First-principles data

PBEsol run on Zn6S2Se3Te in Cm, -3.6% uniaxial strain along [010] finished: effective mass of electrons = 0.11 m_0